Calculated properties

Compound; Symmetry; Case; Theory; Remark; Relative energy E_rel (reference: I-42m ordering) [meV atom⁻¹]
CaZn3O4; Fmm2, No. 42; I-4-ordered; PW91; doubtful: it includes the strain energy of another functional's geometry; 0.014